film of ZrGe$_2$ on BP (001)
functional: DFT-r2SCAN
interface energy E$_{int}$: 1.00 J/m²

Pb3Ir on amorphous Al2O3
functional: DFT-r2SCAN
remark: a learned potential made the glass
work function of the separated electrode: 3.863 eV
work of separation with slabs frozen at the interface geometry: 0.223 J/m²

ScSe on InAs(001)
functional: r2SCAN with HSE06 band edges
remark: this method failed its lab check
E$_c$ − E$_F$ at the interface: -0.32 eV
E$_F$ − E$_v$ at the interface: 0.57 eV

film of YB$_{12}$ on 4H-SiC (000$\bar{1}$)
functional: r2SCAN with HSE06 band edges
remark: this method failed its lab check
E$_c$ − E$_F$ at the interface: 1.60 eV
E$_F$ − E$_v$ at the interface: 1.54 eV